When BaNi2Ge2O7 (space group I4/mmm) is calculated with HISS (remark: not the ground state), the maximum spin magnetic moment on a single atom is 1.755 μ_B. When AgHg$_2$GaTe$_4$ (space group I$\bar{4}$2m) (-2.4% equibiaxial strain in (001)) is calculated with r²SCAN, the total energy per atom referenced to zero strain is 5.236 meV/atom and the mean in-plane stress σ$_∥$ (positive = tensile) is -1.089 GPa.